DFT results

r2SCAN meta-GGA predicts that cubic cuprous nitride has a D_calc of 6.25 g/cm^3 and a cohesive energy (E_coh) of 3.88 eV atom⁻¹. Measurements on it find a density of 5.84 g/cm³ (D0_9).
r2SCAN meta-GGA predicts that a (311)-oriented surface of C15 TaCr2 (spin-paired calculation) has a surface formation energy of 3.54 J/m^2.
HSE06 hybrid DFT predicts that KLiCuPO4 (P21) has a calculated minimum direct band gap of 4.74 eV, a D_calc of 3.15 g/cm^3 and a decomposition energy ΔEd (compound minus competing phases) of 79 meV/atom.
r2SCAN+rVV10 predicts that In31MoSe40S8 (P1) has a G of 21 GPa and an elastic modulus (E) of 53 GPa.
r2SCAN meta-GGA predicts that InTi4N3 (P6_3/mmc) has a mean atomic volume of 11.8 Å³/atom.
r2SCAN meta-GGA gives Hf3ZrSi2 (P-62m) a mean atomic volume of 19.1 Å³/atom.
HSE06 hybrid DFT gives LiTlBa2Mg4W2O8(PO4)4 (C2/m) a calculated minimum direct band gap of 4.03 eV and a bandgap calculated with spin–orbit coupling (SOC) of 4.00 eV.
r2SCAN meta-GGA predicts that wurtzite BAs (P63mc) has an E_form of -0.09 eV atom⁻¹.